{"formula": "rhombohedral LaCr₃(BO₃)₄", "sg": "R32", "case": "at 600 K", "xc": "r2SCAN+U", "third-order force as a percentage of the second-order force for classical thermal displacements": 18, "% of heat-carrying phonon scattering from 4ph processes": 24, "off-diagonal contribution to lattice thermal conductivity in percent": 18}